BaY2Si3O10 (P21/m) was studied in fully quasi-harmonic phonons in HSE06 (with r²SCAN's k-mesh correction), where its full-QHA orientation-averaged linear expansion coefficient α_L at 300 K with the HSE06 hybrid functional equals 5.0 ×10⁻⁶ K⁻¹.

SnGeS2 (Cmcm) was studied in r²SCAN+rVV10, where its bulk modulus equals 32 GPa.

Within r2SCAN, Ni2V8O15 (C2/c) is found to have a ratio of the second-largest to the largest principal plasma energy of 0.85, an integrated solar absorptance A_sol of an optically flat surface of 72 %, a light transmittance τ_v of a layer of thickness 10 nm under daylight illumination of 72 %, a plasmonic FOM (−Re ε/Im ε) at 633 nm of 0.00, an optical reflectivity at a wavelength of 633 nm of 18 % and a 633 nm reflectivity contrast between light polarizations of 4 points.

The (10-1) surface of Ge5P12Se5 (P21/m) was studied in r²SCAN+rVV10 (remark: may be polar), where its γ_surf equals 0.2 J/m².